Computed values

ordered In0.5Al0.5P (space group I-42d), biaxial ε∥ = -1.5%, (001) plane | LDA | strain energy Es: 3.633 meV/atom | half-trace of the in-plane stress tensor (compression negative): -1.771 GPa
Lu2SbTe (space group R3m) | PET-MAD-S 1.6 (machine-learned potential) | B0: 66 GPa